DFT results

At the rVV10 level, Cd4SeTe3 [P-4m2] (remark: doubtful: it includes the strain energy of another functional's geometry) shows a formation energy of -0.39 eV per atom.
At the SCAN level, B2 RhFe shows a formation energy of -0.29 eV per atom.
According to MACE-MPA-0 (machine-learned potential), Mg5ZnSe6 [C2/m, monoclinic] has a formation energy of -1.10 eV per atom.
At the GGA-PBE level, ordered Sn0.5Si0.5O2 [F-43m, cubic] shows a formation energy of -1.93 eV per atom.
According to GGA-PBE, Sc4InN5 [Immm] has a formation energy of -1.44 eV per atom.
At the PBE+U level, ZnVF5 [C2/c, monoclinic] shows a formation energy of -2.93 eV per atom.
According to r²SCAN, SrAl2TiO6 [I-42m, tetragonal] has a formation energy of -3.08 eV per atom.
According to GGA-PBE, Pb2CGe [P3m1, trigonal] has a formation energy of 1.00 eV per atom.